Relaxed structures from a DFT study of Nb on Si's site at the Si core of the Frank partial of vacancy type in SiC (P63mc)

They can include metastable forms and reference structures, such as a clean host or a free molecule. Learned potentials proposed many of the starting structures, and made any amorphous part.

The defect in the dipole's cell (C360NbSi359, net moment 1 μB), relaxed in r2SCAN:
720
Lattice="15.9459 -19.0004 0.0069 16.0182 19.0004 0.1043 0 0 12.3107" pbc="T T T"
C 15.936 -9.072 0.032
Si 19.473 -8.436 0.049
C 21.252 -8.998 0.051
C 14.197 -6.485 0.051
C 19.481 -6.548 0.071
Si 15.983 -5.929 0.069
Si 21.236 -5.869 0.074
C 16.031 -4.059 0.105
C 21.25 -4.002 0.093
C 10.711 -3.704 0.068
Si 17.794 -3.438 0.109
Si 12.55 -3.334 0.104
C 17.872 -1.565 0.149
C 8.989 2.863 0.12
Si 21.243 3.998 0.147
C 10.688 5.602 0.117
Si 7.116 5.744 0.067
C 16.01 5.929 0.123
C 21.273 5.857 0.106
Si 12.457 6.371 0.119
Si 17.769 6.571 0.115
C 7.126 7.652 0.065
C 12.468 8.249 0.097
C 17.769 8.463 0.091
Si 10.659 8.677 0.087
Si 15.992 9.075 0.091
C 10.664 10.558 0.066
C 12.693 -1.51 0.187
Si 10.982 -0.87 0.236
Si 16.132 -0.935 0.161
Si 21.34 -0.916 0.15
C 16.125 0.93 0.192
Si 14.389 1.55 0.208
Si 19.518 1.552 0.223
C 14.293 3.409 0.163
C 19.488 3.423 0.155
Si 10.733 3.743 0.155
Si 16.031 4.056 0.153
C 11.044 0.918 0.295
C 21.242 0.911 0.308
Si 9.224 1.024 0.399
Si 6.357 0.232 1.224
C 4.495 -0.357 1.346
C 25.272 0.454 1.327
C 8 -3.314 1.406
C 2.632 -2.903 1.445
Si 4.46 -2.305 1.418
Si 0.802 0.32 1.432
C 16.783 -16.754 1.47
C 18.617 -14.201 1.521
C 13.231 -14.034 1.502
Si 15.03 -13.487 1.514
Si 20.405 -13.519 1.548
C 15.041 -11.568 1.543
C 9.727 -11.081 1.524
Si 13.286 -10.816 1.538
C 7.945 -8.379 1.502
Si 11.515 -8.141 1.54
C 6.167 -5.67 1.476
Si 7.972 -5.219 1.462
Si 24.227 -1.107 1.528
Si 27.203 0.523 1.493
C 6.349 2.285 1.48
Si 2.664 2.877 1.47
C 20.401 -11.589 1.574
Si 18.607 -10.997 1.562
C 18.598 -9.097 1.581
C 13.266 -8.925 1.557
C 23.925 -8.75 1.6
Si 16.83 -8.456 1.578
Si 22.119 -8.308 1.595
C 16.845 -6.567 1.604
C 22.119 -6.439 1.609
C 11.521 -6.26 1.557
Si 18.61 -5.938 1.614
Si 13.341 -5.829 1.592
Si 23.867 -5.714 1.599
C 18.646 -4.065 1.642
C 13.399 -3.981 1.639
C 23.846 -3.893 1.595
Si 15.183 -3.417 1.65
Si 20.395 -3.407 1.642
Si 9.819 -3.009 1.61
Si 25.501 -2.979 1.589
C 29.131 -2.968 1.585
C 30.922 -0.313 1.552
C 27.363 2.527 1.564
Si 29.186 3.027 1.576
Si 8.038 3.306 1.633
Si 23.873 3.814 1.574
C 8.028 5.216 1.619
C 23.928 5.659 1.591
Si 25.748 6.027 1.611
Si 9.776 6.094 1.647
Si 20.412 6.513 1.643
C 9.796 7.978 1.629
Si 7.982 8.371 1.606
C 15.123 8.419 1.634
C 20.417 8.395 1.621
Si 23.992 8.734 1.61
Si 13.329 8.936 1.632
Si 18.655 9.078 1.625
C 13.321 10.835 1.609
C 18.643 10.976 1.607
Si 11.512 11.292 1.602
Si 22.203 11.421 1.602
Si 16.86 11.629 1.605
C 11.5 13.208 1.59
C 16.845 13.551 1.584
Si 13.229 14.069 1.589
Si 18.642 14.173 1.577
Si 14.986 16.743 1.562
C 15.278 -1.553 1.698
C 20.484 -1.546 1.685
Si 13.551 -0.915 1.724
Si 18.726 -0.938 1.695
Si 16.952 1.562 1.734
C 11.679 3.32 1.706
C 16.893 3.438 1.695
C 22.09 3.362 1.685
Si 13.409 3.988 1.697
Si 18.638 4.057 1.69
C 13.371 5.838 1.663
C 18.639 5.933 1.657
Si 15.124 6.534 1.658
C 9.952 -1.178 1.805
C 13.568 0.926 1.757
C 18.686 0.927 1.754
Si 11.829 1.506 1.808
Si 22.165 1.514 1.863
C 8.766 -0.068 2.047
C 7.284 -0.558 2.611
Si 24.487 1.274 2.82
Si 7.182 -2.507 2.901
Si 3.571 0.305 2.92
C 14.041 -16.692 3.007
Si 15.874 -16.099 3.015
C 15.912 -14.173 3.048
Si 12.379 -13.294 3.046
Si 8.848 -7.842 3.041
C 8.834 -5.944 3.019
Si 5.315 -4.945 3.007
C 5.349 -3.002 2.968
C 1.729 -0.327 2.959
C 3.587 2.237 3
Si 5.404 2.907 3.027
Si 17.712 -13.557 3.063
C 17.716 -11.637 3.094
C 12.382 -11.379 3.071
Si 15.942 -10.969 3.088
Si 21.264 -10.887 3.122
Si 10.636 -10.559 3.064
C 15.936 -9.073 3.109
C 21.252 -8.998 3.129
C 10.602 -8.669 3.073
Si 14.179 -8.363 3.102
Si 19.473 -8.436 3.126
Si 24.799 -8.045 3.14
C 14.197 -6.486 3.129
C 19.482 -6.548 3.149
C 24.802 -6.173 3.137
Si 15.983 -5.929 3.146
Si 10.663 -5.567 3.096
Si 26.524 -5.273 3.134
C 10.711 -3.704 3.146
Si 22.993 -3.32 3.133
C 26.496 -3.341 3.127
Si 28.168 -2.348 3.104
C 23.157 -1.423 3.104
C 28.071 -0.272 3.054
Si 29.973 0.354 3.078
C 24.694 3.094 3.088
Si 26.542 3.329 3.114
C 5.382 4.87 3.08
C 26.597 5.253 3.14
Si 7.117 5.744 3.145
Si 23.07 6.338 3.14
C 7.126 7.652 3.142
C 23.074 8.212 3.147
C 10.664 10.558 3.143
C 21.305 10.851 3.143
C 15.977 10.976 3.148
Si 14.178 11.543 3.145
Si 19.539 11.587 3.141
C 14.155 13.479 3.128
C 19.532 13.507 3.12
Si 15.934 14.18 3.121
C 15.913 16.11 3.102
Si 17.735 16.748 3.087
Si 21.237 -5.868 3.151
C 16.031 -4.059 3.183
C 21.254 -4.001 3.171
Si 17.794 -3.438 3.188
Si 12.55 -3.334 3.182
C 17.871 -1.565 3.228
Si 16.131 -0.935 3.239
Si 21.359 -0.914 3.224
C 8.989 2.863 3.198
C 14.292 3.409 3.241
C 19.49 3.423 3.231
Si 10.733 3.743 3.232
Si 21.245 3.993 3.22
Si 16.03 4.056 3.23
C 10.688 5.602 3.194
C 16.009 5.929 3.201
C 21.273 5.855 3.182
Si 12.457 6.371 3.197
Si 17.768 6.571 3.192
C 12.468 8.249 3.175
C 17.768 8.463 3.168
Si 10.659 8.677 3.165
Si 21.32 8.961 3.156
Si 15.992 9.074 3.169
C 12.693 -1.509 3.265
Si 10.982 -0.87 3.314
C 16.122 0.929 3.272
Si 14.387 1.55 3.286
Si 19.539 1.552 3.296
C 11.044 0.918 3.373
C 21.28 0.918 3.372
Si 9.224 1.024 3.477
Si 6.358 0.232 4.302
C 4.498 -0.357 4.423
C 25.259 0.46 4.412
C 16.782 -16.755 4.549
Si 7.972 -5.22 4.54
C 8 -3.314 4.484
C 2.634 -2.904 4.523
Si 4.461 -2.305 4.496
Si 0.795 0.321 4.505
Si 2.664 2.877 4.548
C 18.616 -14.201 4.598
C 13.23 -14.037 4.581
Si 15.029 -13.488 4.592
Si 20.405 -13.52 4.626
C 15.04 -11.569 4.621
C 9.729 -11.092 4.598
Si 18.607 -10.997 4.64
Si 13.285 -10.82 4.615
C 13.266 -8.927 4.633
C 7.946 -8.38 4.579
Si 11.515 -8.141 4.617
C 11.521 -6.26 4.635
C 6.167 -5.671 4.554
C 29.116 -2.942 4.647
Si 24.229 -1.106 4.611
C 30.898 -0.311 4.619
Si 27.188 0.532 4.56
C 6.349 2.285 4.558
C 27.363 2.523 4.645
Si 23.873 3.805 4.649
Si 14.978 16.749 4.635
C 20.4 -11.59 4.652
C 18.598 -9.097 4.659
C 23.925 -8.751 4.678
Si 16.83 -8.457 4.655
Si 22.119 -8.309 4.673
C 16.845 -6.567 4.682
C 22.119 -6.44 4.687
Si 18.611 -5.938 4.691
Si 13.341 -5.829 4.67
Si 23.867 -5.715 4.677
C 18.647 -4.064 4.719
C 13.399 -3.981 4.716
C 23.846 -3.894 4.672
Si 15.183 -3.417 4.727
Si 20.397 -3.405 4.717
Si 9.819 -3.009 4.688
Si 25.5 -2.98 4.669
Si 29.186 3.026 4.656
Si 8.038 3.306 4.711
C 8.028 5.216 4.696
C 23.929 5.652 4.664
C 13.371 5.838 4.741
C 18.639 5.932 4.734
Si 25.751 6.009 4.682
Si 9.776 6.094 4.725
Si 15.125 6.534 4.736
Si 20.411 6.513 4.718
C 9.796 7.977 4.706
Si 7.981 8.37 4.683
C 15.123 8.419 4.712
C 20.416 8.395 4.698
Si 23.993 8.731 4.686
Si 13.329 8.935 4.709
Si 18.654 9.078 4.702
C 13.32 10.833 4.686
C 18.643 10.975 4.684
Si 11.512 11.292 4.68
Si 22.203 11.42 4.68
Si 16.86 11.629 4.682
C 11.499 13.209 4.666
C 16.847 13.55 4.662
Si 13.223 14.077 4.66
Si 18.643 14.172 4.654
C 15.277 -1.553 4.776
C 20.491 -1.544 4.757
Si 13.55 -0.915 4.802
Si 18.731 -0.937 4.769
C 13.568 0.926 4.836
C 18.695 0.927 4.825
Si 16.957 1.562 4.807
C 11.679 3.32 4.784
C 16.894 3.438 4.772
C 22.088 3.364 4.763
Si 13.41 3.988 4.775
Si 18.638 4.057 4.765
C 9.952 -1.178 4.882
Si 11.829 1.506 4.887
Si 22.164 1.518 4.95
C 8.766 -0.068 5.125
C 7.284 -0.558 5.689
Si 24.472 1.277 5.895
C 5.349 -3.002 6.046
Si 7.183 -2.508 5.978
C 1.726 -0.327 6.031
Si 3.57 0.304 5.995
C 14.038 -16.694 6.086
Si 15.872 -16.1 6.094
C 15.911 -14.173 6.127
Si 17.711 -13.557 6.141
Si 12.379 -13.295 6.125
C 12.381 -11.38 6.15
Si 10.636 -10.561 6.138
C 10.601 -8.67 6.148
Si 8.848 -7.843 6.118
C 8.834 -5.944 6.096
Si 5.315 -4.945 6.085
C 28.061 -0.274 6.117
C 3.586 2.236 6.078
Si 5.404 2.907 6.105
C 17.716 -11.638 6.171
Si 15.941 -10.969 6.166
Si 21.264 -10.887 6.199
C 15.935 -9.073 6.187
C 21.252 -8.999 6.207
Si 14.179 -8.364 6.179
Si 19.473 -8.436 6.204
Si 24.8 -8.047 6.217
C 14.197 -6.486 6.206
C 19.482 -6.548 6.227
C 24.802 -6.176 6.213
Si 15.983 -5.929 6.224
Si 21.236 -5.868 6.229
Si 10.663 -5.567 6.173
Si 26.524 -5.275 6.212
C 21.253 -4.001 6.248
C 10.711 -3.704 6.223
Si 22.992 -3.321 6.21
C 26.495 -3.343 6.206
Si 28.165 -2.348 6.181
C 23.154 -1.424 6.181
Si 29.967 0.352 6.155
C 24.692 3.096 6.166
Si 26.538 3.327 6.193
C 5.382 4.87 6.158
C 26.597 5.252 6.217
Si 7.116 5.744 6.222
Si 23.069 6.34 6.213
C 7.126 7.651 6.22
C 23.074 8.213 6.222
C 17.769 8.462 6.246
Si 10.66 8.676 6.242
Si 21.32 8.961 6.232
Si 15.992 9.074 6.246
C 10.664 10.557 6.221
C 21.305 10.851 6.221
C 15.977 10.976 6.225
Si 14.178 11.543 6.219
Si 19.539 11.587 6.219
C 14.154 13.479 6.197
C 19.532 13.507 6.198
Si 15.934 14.18 6.195
C 15.911 16.11 6.173
Si 17.733 16.748 6.162
C 16.032 -4.059 6.26
Si 17.795 -3.438 6.264
Si 12.55 -3.334 6.259
C 17.872 -1.564 6.303
C 12.692 -1.51 6.343
Si 16.133 -0.935 6.315
Si 21.358 -0.914 6.302
C 16.128 0.93 6.349
C 8.989 2.863 6.276
C 14.294 3.409 6.318
C 19.488 3.424 6.307
Si 10.733 3.743 6.31
Si 21.24 4 6.294
Si 16.031 4.055 6.308
C 10.688 5.602 6.272
C 16.01 5.928 6.279
C 21.271 5.859 6.257
Si 12.457 6.371 6.275
Si 17.769 6.571 6.27
C 12.468 8.248 6.253
Si 10.981 -0.87 6.392
C 21.27 0.917 6.449
Si 14.39 1.55 6.364
Si 19.535 1.553 6.372
C 11.044 0.918 6.451
Si 9.224 1.024 6.555
Si 6.356 0.232 7.379
C 4.495 -0.357 7.5
C 25.249 0.457 7.487
C 16.781 -16.755 7.626
C 6.167 -5.671 7.632
Si 7.972 -5.22 7.617
C 8 -3.314 7.562
C 2.632 -2.903 7.599
Si 4.46 -2.305 7.573
Si 0.797 0.32 7.579
Si 27.179 0.525 7.63
C 6.349 2.285 7.635
Si 2.663 2.876 7.626
C 18.616 -14.202 7.676
C 13.228 -14.037 7.66
Si 15.028 -13.489 7.671
Si 20.405 -13.52 7.704
C 15.04 -11.569 7.699
C 20.4 -11.59 7.73
C 9.727 -11.084 7.672
Si 18.607 -10.998 7.717
Si 13.285 -10.818 7.692
C 18.598 -9.098 7.736
C 13.266 -8.926 7.71
Si 16.83 -8.456 7.732
C 7.945 -8.379 7.656
Si 11.515 -8.141 7.694
C 11.521 -6.26 7.712
Si 13.341 -5.829 7.747
C 23.847 -3.901 7.747
Si 25.498 -2.982 7.747
C 29.127 -2.968 7.711
Si 24.222 -1.111 7.69
C 30.91 -0.314 7.689
C 27.358 2.52 7.729
Si 29.182 3.024 7.736
Si 23.866 3.819 7.72
C 23.927 5.662 7.738
C 11.499 13.207 7.744
C 16.845 13.551 7.738
Si 13.227 14.069 7.731
Si 18.641 14.172 7.731
Si 14.981 16.743 7.708
C 23.925 -8.751 7.756
Si 22.118 -8.31 7.75
C 16.845 -6.567 7.759
C 22.118 -6.441 7.764
Si 18.61 -5.938 7.769
Si 23.868 -5.719 7.752
C 18.646 -4.065 7.797
C 13.399 -3.981 7.794
Si 15.183 -3.417 7.805
Si 20.396 -3.406 7.795
Si 9.819 -3.009 7.766
C 20.486 -1.544 7.833
Si 18.729 -0.937 7.846
Si 8.038 3.306 7.788
C 22.08 3.377 7.835
Si 18.639 4.056 7.844
C 8.028 5.216 7.774
C 13.371 5.838 7.819
C 18.64 5.932 7.812
Si 25.748 6.022 7.754
Si 9.776 6.094 7.802
Si 15.125 6.534 7.813
Si 20.412 6.514 7.796
C 9.797 7.977 7.784
Si 7.982 8.37 7.761
C 15.124 8.419 7.79
C 20.417 8.395 7.776
Si 23.992 8.733 7.762
Si 13.329 8.936 7.787
Si 18.655 9.078 7.78
C 13.321 10.835 7.763
C 18.643 10.976 7.762
Si 11.512 11.292 7.757
Si 22.203 11.42 7.757
Si 16.86 11.629 7.759
C 15.278 -1.553 7.852
Si 13.551 -0.915 7.879
C 13.569 0.926 7.912
C 18.7 0.929 7.906
Si 16.96 1.562 7.887
C 11.679 3.32 7.861
C 16.895 3.438 7.851
Si 13.41 3.988 7.852
C 9.951 -1.178 7.96
Si 11.829 1.506 7.964
Si 22.151 1.53 8.013
C 8.766 -0.068 8.202
C 7.284 -0.558 8.767
Si 24.412 1.309 8.916
C 5.348 -3.002 9.123
Si 7.182 -2.508 9.056
C 28.122 -0.369 9.136
C 1.724 -0.327 9.109
Si 3.569 0.304 9.073
C 14.03 -16.699 9.165
Si 15.868 -16.101 9.172
C 15.911 -14.174 9.204
Si 17.711 -13.558 9.218
Si 12.379 -13.287 9.203
C 17.716 -11.638 9.249
C 12.383 -11.374 9.228
Si 15.943 -10.967 9.243
Si 10.636 -10.559 9.216
C 10.601 -8.669 9.227
Si 8.847 -7.842 9.195
C 8.834 -5.944 9.174
Si 5.314 -4.945 9.163
Si 28.18 -2.377 9.241
C 23.132 -1.452 9.245
Si 29.971 0.338 9.226
C 3.586 2.236 9.155
Si 5.404 2.907 9.183
C 24.686 3.115 9.23
C 5.382 4.87 9.236
Si 17.732 16.748 9.24
Si 21.264 -10.887 9.277
C 15.936 -9.072 9.264
C 21.252 -8.998 9.285
Si 14.179 -8.363 9.256
Si 19.473 -8.437 9.282
Si 24.799 -8.045 9.296
C 14.197 -6.485 9.283
C 19.48 -6.55 9.304
C 24.801 -6.174 9.293
Si 15.983 -5.929 9.301
Si 21.235 -5.871 9.306
Si 10.663 -5.568 9.251
Si 26.523 -5.276 9.29
C 16.031 -4.059 9.337
C 21.249 -4.007 9.325
C 10.711 -3.705 9.301
Si 17.794 -3.438 9.342
Si 12.55 -3.334 9.337
Si 22.986 -3.333 9.281
C 26.496 -3.347 9.282
Si 26.528 3.369 9.263
C 26.592 5.28 9.286
C 10.688 5.602 9.35
Si 7.116 5.744 9.3
C 21.273 5.859 9.338
Si 23.071 6.34 9.292
Si 17.769 6.571 9.348
C 7.126 7.652 9.298
C 12.468 8.249 9.33
C 23.075 8.213 9.301
C 17.769 8.463 9.324
Si 10.659 8.677 9.32
Si 21.32 8.962 9.311
Si 15.992 9.075 9.324
C 10.663 10.558 9.299
C 21.305 10.851 9.299
C 15.977 10.977 9.302
Si 14.177 11.544 9.298
Si 19.539 11.588 9.297
C 14.153 13.482 9.278
C 19.531 13.507 9.275
Si 15.933 14.181 9.273
C 15.91 16.109 9.251
C 17.871 -1.565 9.38
C 12.693 -1.51 9.42
Si 16.132 -0.935 9.393
Si 21.352 -0.917 9.377
C 16.124 0.93 9.424
Si 14.389 1.55 9.44
C 8.989 2.863 9.353
C 14.294 3.409 9.396
C 19.491 3.423 9.388
Si 10.733 3.743 9.388
Si 21.243 4 9.374
Si 16.031 4.056 9.386
C 16.01 5.929 9.356
Si 12.457 6.371 9.353
Si 10.982 -0.87 9.47
C 11.044 0.918 9.528
C 21.293 0.919 9.538
Si 19.544 1.553 9.456
Si 9.224 1.024 9.632
Si 6.356 0.232 10.457
C 25.002 0.495 10.514
C 8 -3.314 10.639
C 4.495 -0.357 10.578
C 16.781 -16.756 10.703
C 13.239 -14.018 10.738
Si 15.034 -13.48 10.748
C 7.945 -8.379 10.734
C 6.166 -5.67 10.709
Si 7.971 -5.219 10.695
C 2.631 -2.903 10.678
Si 4.459 -2.305 10.651
Si 0.795 0.319 10.658
C 6.349 2.285 10.713
Si 2.663 2.876 10.703
C 18.616 -14.201 10.753
Si 20.405 -13.52 10.781
C 15.044 -11.563 10.777
C 20.4 -11.59 10.807
C 9.728 -11.083 10.753
Si 18.607 -10.998 10.795
Si 13.287 -10.815 10.77
C 18.598 -9.098 10.814
C 13.267 -8.924 10.788
C 23.925 -8.751 10.834
Si 16.83 -8.456 10.81
Si 22.119 -8.307 10.829
Si 11.515 -8.141 10.772
C 16.844 -6.567 10.837
C 22.12 -6.438 10.843
C 11.521 -6.26 10.79
Si 18.61 -5.938 10.846
Si 13.341 -5.829 10.825
Si 23.87 -5.71 10.833
C 23.849 -3.885 10.829
Si 9.819 -3.009 10.843
Si 25.508 -2.965 10.825
C 29.122 -2.957 10.802
Si 24.161 -1.119 10.761
C 30.907 -0.318 10.771
Nb 27.099 0.522 10.751
C 27.339 2.674 10.819
Si 29.18 3.044 10.811
Si 23.875 3.812 10.803
C 23.928 5.658 10.82
Si 25.749 6.023 10.839
Si 7.981 8.371 10.839
Si 23.992 8.733 10.842
C 13.321 10.835 10.841
C 18.643 10.976 10.839
Si 11.512 11.292 10.835
Si 22.203 11.42 10.835
Si 16.86 11.63 10.837
C 11.5 13.207 10.822
C 16.845 13.551 10.816
Si 13.225 14.074 10.815
Si 18.641 14.173 10.809
Si 14.98 16.743 10.788
C 18.645 -4.065 10.874
C 13.399 -3.981 10.871
Si 15.183 -3.417 10.882
Si 20.395 -3.408 10.872
C 15.278 -1.553 10.93
C 20.485 -1.545 10.911
Si 18.727 -0.938 10.924
Si 8.038 3.306 10.866
C 11.679 3.32 10.939
C 16.894 3.438 10.928
C 22.086 3.37 10.92
Si 13.41 3.988 10.93
Si 18.638 4.057 10.923
C 8.028 5.216 10.852
C 13.371 5.839 10.896
C 18.64 5.933 10.89
Si 9.776 6.094 10.88
Si 15.125 6.534 10.891
Si 20.412 6.514 10.875
C 9.796 7.978 10.862
C 15.124 8.419 10.867
C 20.417 8.395 10.854
Si 13.329 8.936 10.864
Si 18.655 9.078 10.858
C 9.951 -1.178 11.038
Si 13.551 -0.915 10.957
C 13.569 0.926 10.989
C 18.692 0.928 10.979
Si 11.829 1.506 11.041
Si 16.955 1.562 10.962
Si 22.132 1.534 11.14
C 8.766 -0.068 11.28
C 7.284 -0.558 11.844
Si 7.182 -2.508 12.133
Si 24.415 1.307 12.106
C 14.036 -16.697 12.238
Si 15.871 -16.1 12.247
Si 5.314 -4.945 12.241
C 5.348 -3.002 12.201
C 1.725 -0.327 12.189
Si 3.569 0.305 12.151
C 3.586 2.237 12.233
C 15.912 -14.172 12.281
Si 17.712 -13.557 12.296
Si 12.381 -13.282 12.282
C 17.717 -11.637 12.327
C 12.385 -11.371 12.305
Si 15.943 -10.967 12.321
Si 10.636 -10.559 12.296
C 10.601 -8.669 12.305
Si 14.179 -8.362 12.335
Si 8.847 -7.842 12.274
C 8.834 -5.944 12.252
Si 10.663 -5.567 12.329
C 23.133 -1.425 12.344
Si 29.994 0.334 12.321
Si 5.404 2.907 12.26
C 24.697 3.118 12.325
C 5.382 4.87 12.313
C 15.91 16.11 12.332
Si 17.733 16.748 12.319
Si 21.264 -10.887 12.355
Si 24.799 -8.044 12.373
C 24.803 -6.172 12.37
Si 26.526 -5.273 12.367
Si 22.986 -3.322 12.369
C 26.502 -3.341 12.362
Si 28.192 -2.373 12.36
C 28.156 -0.374 12.365
Si 26.533 3.385 12.362
C 26.594 5.292 12.389
Si 23.071 6.339 12.373
C 23.075 8.212 12.379
Si 21.32 8.961 12.389
C 21.305 10.851 12.377
C 15.977 10.977 12.38
Si 14.177 11.544 12.377
Si 19.539 11.588 12.374
C 14.153 13.482 12.358
C 19.531 13.507 12.353
Si 15.933 14.181 12.353
